{"compound": "dimerized Si(100) slab (2×1 reconstruction, one terminal H per dimer atom)", "system": "band of the symmetric C-H stretch of CH3 bonded to O (2 modes per cell) at the reacting site after the step Si-H* + Si(nPr)(OMe)3 → Si-Si(nPr)(OMe)2* + MeOH, cell covering 1.2 square nanometres", "method": "PBEsol", "remark": "the product may have lower forms", "intensity-weighted band center in the harmonic approximation [cm⁻¹]": 2879}
{"compound": "low quartz (silica)", "system": "pair made of C on the O site and C on the Si site, charge +1, C1 symmetry, local vibrational mode: the 3rd highest of 3", "method": "PBEsol at r²SCAN's lattice", "remark": "its lab check passed, but had no case like this; may lie within the host's longitudinal optical band", "harmonic vibrational frequency [cm⁻¹]": 1287}
{"compound": "2H-molybdenum disulfide", "system": "pair made of C on the S site and Ti on the Mo site, 2H polytype, at the measured lattice, charge -1, Cs symmetry, local vibrational mode: the 3rd highest of 3", "method": "r²SCAN", "remark": "may lie within the host's longitudinal optical band", "harmonic vibrational frequency [cm⁻¹]": 499, "vibrational frequency in the harmonic approximation with the defect's C labelled as ¹³C rather than ¹²C [cm⁻¹]": 489, "harmonic wavenumber (⁴⁶Ti in place of ⁴⁸Ti at a Ti 2.04 Å from the defect's C) [cm-1]": 501}
{"compound": "β-Si3N4(0001) functionalized with NH2 at 6.0/nm² and NH at 6.0/nm²", "system": "band of the symmetric Si-C stretch of CH3 bonded to Si (mixed with the Si-N stretch of N bonded to two C and Si; one mode per cell) at the reacting site after the step N-H* + SiMe2(NMe2)2 → N-SiMe2(NMe2)* + HNMe2, cell covering 1.5 square nanometres", "method": "r²SCAN+rVV10", "remark": "such values missed their lab check in r2SCAN+rVV10; the product may have lower forms", "harmonic frequency [cm⁻¹]": 690, "harmonic wavenumber after deuteration (H → D) [cm⁻¹]": 594}
{"compound": "surface-hydroxylated α-Al2O3(0001) with bridge-bonded OH at an areal density of 15.3 nm⁻²", "system": "band of the rock of CH3 bonded to N (mixed with the bend of OH bonded to two Al; the 2nd highest in wavenumber of 3 such; 2 modes per cell) at the reacting site after the step O-H* + SiMe2(NMe2)2 → O-SiMe2(NMe2)* + HNMe2, cell covering 1.4 square nanometres", "method": "rev-vdW-DF2", "remark": "such values missed their lab check in r2SCAN+rVV10; the product may have lower forms", "intensity-weighted band center in the harmonic approximation [cm⁻¹]": 1147}
{"compound": "hydroxylated monoclinic HfO2(-111), with 2.3 terminal OH and 2.3 bridging OH per nm²", "system": "band of the O-H stretch of OH bonded to two Hf (the higher in wavenumber of 2 such; one mode per cell) at the reacting site after the step O-HfCl3* + H2O → O-HfCl2(OH)* + HCl (earlier: HfCl4 binds at O-H and loses Cl as HCl), 1.3 nm² cell", "method": "r²SCAN+rVV10", "remark": "such values missed their lab check in r2SCAN+rVV10; the product may have lower forms", "harmonic frequency [cm⁻¹]": 3782, "band position with Morse anharmonic correction [cm⁻¹]": 3592, "harmonic wavenumber after deuteration (H → D) [cm⁻¹]": 2752}
{"compound": "HfSiO4 (hafnium silicate)", "space_group": "I41/amd, #141", "system": "pair made of P on the Si site and the H interstitial, charge 0, Cs symmetry, local vibrational mode: the 2nd highest of 6, a bend or wag of H across its bond to P", "method": "PBEsol at r²SCAN's lattice", "harmonic vibrational frequency [cm⁻¹]": 1433}